First-principles data

compound & symmetry & method & result \\
\hline
Co$_{4}$Ge$_{13}$Yb$_{3}$ & Pm$\bar{3}$n & r²SCAN & mean Bader basin volume (Yb) 14.6 Å³; mean Bader basin volume (Co) 12.9 Å³; mean Bader basin volume (Ge) 18.0 Å³ \\
O$_{8}$Pr$_{2}$Se$_{2}$Ta$_{3}$ & Pnnm & r²SCAN & mean Bader basin volume (Pr) 17.0 Å³; mean Bader basin volume (Ta) 10.6 Å³; mean Bader basin volume (O) 13.0 Å³; mean Bader basin volume (Se) 28.2 Å³ \\
CsCmPo$_{2}$ & R$\bar{3}$m & r2SCAN+rVV10 & mean Bader basin volume (Cs) 41.3 Å³; mean Bader basin volume (Cm) 23.7 Å³; mean Bader basin volume (Po) 53.1 Å³ \\
Mn$_{5}$Rh$_{6}$Sb & Immm & r²SCAN & mean Bader basin volume (Mn) 10.6 Å³; mean Bader basin volume (Rh) 17.4 Å³; mean Bader basin volume (Sb) 15.8 Å³ \\
La$_{2}$O$_{2}$Pt & I4/mmm & r²SCAN & mean Bader basin volume (La) 19.6 Å³; mean Bader basin volume (Pt) 35.2 Å³; mean Bader basin volume (O) 12.9 Å³ \\
C$_{3}$Cr$_{4}$Ti$_{2}$Zn$_{3}$ & C2/c & r²SCAN & mean Bader basin volume (Ti) 10.3 Å³; mean Bader basin volume (Cr) 10.1 Å³; mean Bader basin volume (Zn) 17.0 Å³; mean Bader basin volume (C) 10.5 Å³ \\
Pt$_{9}$Y$_{2}$Zr & P4/mmm & r²SCAN & mean Bader basin volume (Y) 12.2 Å³; mean Bader basin volume (Zr) 11.4 Å³; mean Bader basin volume (Pt) 18.5 Å³ \\
CaPd$_{7}$ & Fm$\bar{3}$m & r²SCAN & mean Bader basin volume (Ca) 10.7 Å³; mean Bader basin volume (Pd) 16.5 Å³ \\
C14 Be$_{2}$Mo & - & r²SCAN & mean Bader basin volume (Mo) 17.7 Å³; mean Bader basin volume (Be) 6.2 Å³ \\
CaTiSb3 & Pbcm & r2SCAN+rVV10 & mean Bader basin volume (Ca) 14.8 Å³; mean Bader basin volume (Ti) 11.7 Å³; mean Bader basin volume (Sb) 34.0 Å³ \\
Rb4ScPu3Se8 & R-3m & r2SCAN+rVV10 & mean Bader basin volume (Rb) 28.4 Å³; mean Bader basin volume (Sc) 11.5 Å³; mean Bader basin volume (Pu) 21.8 Å³; mean Bader basin volume (Se) 37.4 Å³ \\
B$_{4}$HoOs & Pbam & r²SCAN & mean Bader basin volume (Ho) 12.9 Å³; mean Bader basin volume (Os) 15.2 Å³; mean Bader basin volume (B) 8.1 Å³ \\
Ti5VPd4 & P4/mmm & r²SCAN & mean Bader basin volume (Ti) 11.1 Å³; mean Bader basin volume (V) 16.6 Å³; mean Bader basin volume (Pd) 20.5 Å³ \\
As$_{2}$BiZr$_{5}$ & I4/mcm & r²SCAN & mean Bader basin volume (Zr) 17.7 Å³; mean Bader basin volume (Bi) 31.8 Å³; mean Bader basin volume (As) 23.2 Å³ \\
AgCuGeHgS$_{4}$ & I$\bar{4}$ & r²SCAN & mean Bader basin volume (Ag) 21.4 Å³; mean Bader basin volume (Cu) 13.8 Å³; mean Bader basin volume (Hg) 24.4 Å³; mean Bader basin volume (Ge) 13.5 Å³; mean Bader basin volume (S) 24.5 Å³ \\
AlGe$_{3}$La$_{2}$Pt$_{4}$ & P$\bar{4}$m2 & r²SCAN & mean Bader basin volume (La) 20.9 Å³; mean Bader basin volume (Pt) 24.6 Å³; mean Bader basin volume (Al) 7.4 Å³; mean Bader basin volume (Ge) 15.6 Å³ \\
Al$_{4}$Ti$_{5}$W & P4/mmm & r²SCAN & mean Bader basin volume (Ti) 12.3 Å³; mean Bader basin volume (W) 23.7 Å³; mean Bader basin volume (Al) 18.9 Å³ \\
CuNiScY & Amm2 & r²SCAN & mean Bader basin volume (Y) 16.4 Å³; mean Bader basin volume (Sc) 12.8 Å³; mean Bader basin volume (Ni) 23.4 Å³; mean Bader basin volume (Cu) 22.8 Å³ \\
As$_{2}$CdK$_{4}$ & R$\bar{3}$m & r2SCAN+rVV10 & mean Bader basin volume (K) 26.2 Å³; mean Bader basin volume (Cd) 41.8 Å³; mean Bader basin volume (As) 55.4 Å³ \\
LiRbSe$_{3}$Zr & P2$_{1}$/m & r2SCAN+rVV10 & mean Bader basin volume (Rb) 28.0 Å³; mean Bader basin volume (Li) 3.5 Å³; mean Bader basin volume (Zr) 13.6 Å³; mean Bader basin volume (Se) 37.5 Å³ \\
Zn2P3Cl & C2/c & r²SCAN & mean Bader basin volume (Zn) 13.9 Å³; mean Bader basin volume (P) 20.4 Å³; mean Bader basin volume (Cl) 26.8 Å³ \\
CoGeNiTi & I$\bar{4}$m2 & r²SCAN & mean Bader basin volume (Ti) 9.2 Å³; mean Bader basin volume (Co) 12.6 Å³; mean Bader basin volume (Ni) 12.5 Å³; mean Bader basin volume (Ge) 15.0 Å³ \\
Ag$_{3}$MgZn$_{8}$ & P3m1 & r²SCAN & mean Bader basin volume (Mg) 6.2 Å³; mean Bader basin volume (Ag) 19.3 Å³; mean Bader basin volume (Zn) 14.8 Å³ \\
C$_{16}$H$_{18}$Cl$_{2}$N$_{2}$OZn & P$\bar{1}$ & r2SCAN+rVV10 & mean Bader basin volume (N) 12.9 Å³; mean Bader basin volume (H) 6.6 Å³; mean Bader basin volume (Zn) 12.3 Å³; mean Bader basin volume (C) 10.1 Å³; mean Bader basin volume (O) 14.2 Å³; mean Bader basin volume (Cl) 34.6 Å³ \\
ScMgPd14 & P4/mmm & r²SCAN & mean Bader basin volume (Sc) 9.6 Å³; mean Bader basin volume (Mg) 5.3 Å³; mean Bader basin volume (Pd) 16.3 Å³ \\
In$_{2}$SnSr$_{8}$ & C2/m & r²SCAN & mean Bader basin volume (Sr) 28.3 Å³; mean Bader basin volume (In) 74.7 Å³; mean Bader basin volume (Sn) 76.2 Å³ \\
Ga$_{4}$PdRu$_{3}$ & Pmmm & r²SCAN & mean Bader basin volume (Ru) 16.4 Å³; mean Bader basin volume (Pd) 16.0 Å³; mean Bader basin volume (Ga) 11.0 Å³ \\
Y5PtIn2 & Pbam & r²SCAN & mean Bader basin volume (Y) 18.9 Å³; mean Bader basin volume (Pt) 41.2 Å³; mean Bader basin volume (In) 42.4 Å³ \\
CuZnSeS & R3m & r²SCAN & mean Bader basin volume (Cu) 13.8 Å³; mean Bader basin volume (Zn) 13.5 Å³; mean Bader basin volume (Se) 27.8 Å³; mean Bader basin volume (S) 24.2 Å³ \\
Cu$_{2}$RhZn$_{6}$ & C2/m & r²SCAN & mean Bader basin volume (Rh) 17.1 Å³; mean Bader basin volume (Cu) 12.6 Å³; mean Bader basin volume (Zn) 12.7 Å³ \\
TlGdTe2 & R-3m & r2SCAN+rVV10 & mean Bader basin volume (Tl) 32.0 Å³; mean Bader basin volume (Gd) 19.0 Å³; mean Bader basin volume (Te) 43.7 Å³ \\
C$_{14}$H$_{20}$Cl$_{4}$N$_{2}$O$_{4}$U & P$\bar{1}$ & r2SCAN+rVV10 & mean Bader basin volume (N) 13.6 Å³; mean Bader basin volume (H) 5.7 Å³; mean Bader basin volume (U) 16.1 Å³; mean Bader basin volume (C) 9.7 Å³; mean Bader basin volume (O) 14.8 Å³; mean Bader basin volume (Cl) 32.9 Å³ \\